r2SCAN+rVV10 gives K3WOS3Cl in Pca2_1 a bulk modulus K of 22 GPa. DFT (r2SCAN) gives Ba4Sr3Zn in P4/mmm (remark: metallic, and in good metals electrons carry most of the heat) a bulk-to-shear modulus ratio of 1.74, a v_l of 2.53 km s⁻¹, a speed of sound (transverse waves) of 1.45 km s⁻¹, a Debye-averaged speed of sound of 1.61 km s⁻¹, a Debye temperature (Θ_D) of 126 K and a κ_min of 0.21 W m-1 K-1. DFT (r2SCAN) gives PbY2CdO6 in R3 an average partial charge on lead by Bader partitioning of 2.06 e, an average partial charge on yttrium by Bader partitioning of 2.25 e, an average partial charge on cadmium by Bader partitioning of 1.29 e and an average partial charge on oxygen by Bader partitioning of -1.31 e. r2SCAN+rVV10 shifted to the HSE06 gap predicts that C15H8Cl5NO in P-1 has an E_onset (direct absorption, α = 1/μm) of 3.87 eV, a calculated onset energy in excess of the band gap E_g of 0.08 eV, an E_onset (direct absorption, α = 10/μm) of 4.68 eV, a direct-transition absorption coefficient α(589 nm) of 0.00 per μm and an ideal solar cell efficiency for a 0.5 μm thick absorber with direct absorption only of 0.1 %. r2SCAN+rVV10 gives SrY5Bi6 in C2/m a minimum yttrium–bismuth bond distance d_min of 3.10 angstrom and a minimum strontium–bismuth bond distance d_min of 3.27 angstrom. DFT (r2SCAN) gives Sc2Co2Ge in C2/c a total magnetic moment per atom of 0.0 Bohr magnetons per atom. DFT (r2SCAN) gives CoAuSe2 in R-3m a N(E_F) of 0.047 per eV per atom. DFT (r2SCAN) gives Al5S8 in F-43m a bulk modulus of 72.5 GPa. Experimentally, MgSiO3 (Pbcn) has a shear modulus of 63 GPa (protoenstatite, 298 K, isotropic average), a density of 3.101 g/cm³ (protoenstatite, X-ray density) and a bulk modulus of 112 GPa (protoenstatite, 298 K, adiabatic). Experimentally, MgSiO3 (orthorhombic) has a Poisson's ratio of 0.216 (single crystal, 298 K, Hill average from single-crystal elastic constants, Brillouin scattering). Experimentally, MgSiO3 (phase not stated) has a Young's modulus of 90 GPa (ceramic). DFT (r2SCAN) gives protoenstatite (MgSiO3) a shear modulus of 69.5 GPa, a tensile modulus of 174 GPa, a lateral contraction ratio ν of 0.25, a volumetric mass density of 3.10 g/cm^3, a bulk modulus of 115 GPa and an elastic anisotropy (universal index) of 0.30. r2SCAN+rVV10 gives C15H11FO in Cc an average Bader volume of C of 10.6 Å^3, an average Bader volume of H of 6.0 Å^3, an average Bader volume of O of 18.7 Å^3 and an average Bader volume of F of 15.5 Å^3. DFT (r2SCAN) predicts that MgRuB2 in Pnma has an abs(C_Q) for Ru of 70.5 MHz, a Ru NQR frequency ν_NQR (highest line) of 21.0 MHz, a V_zz(B) of -0.82 ×10²¹ V/m², an asymmetry parameter of the electric field gradient at B of 0.47, an abs(C_Q) for B of 0.802 MHz and a B NQR frequency ν_NQR (highest line) of 0.416 MHz. DFT (r2SCAN) predicts that Pd2RhSn in P4/mmm has a first-neighbor distance r(Pd–Pd) of 2.77 angstrom and a minimum rhodium–tin bond distance d_min of 2.77 angstrom. DFT (r2SCAN) predicts that LaZr5 in P-6m2 has a Re ε_r at 633 nm wavelength of -9.8 and an imaginary permittivity ε″ at 633 nm of 27. r2SCAN+rVV10 gives Hg3GeS2F6 in P-3m1 a formation energy from the elements of -1.7 eV/atom. hybrid DFT (HSE06) predicts that CsSmMgCl6 in P312 (remark: 4f levels left out) has a calculated energy gap of 6.5 eV. DFT (r2SCAN) gives CaAg4In8 in I4/mmm a minimum silver–indium bond distance d_min of 2.93 angstrom and a minimum calcium–indium bond distance d_min of 3.46 angstrom.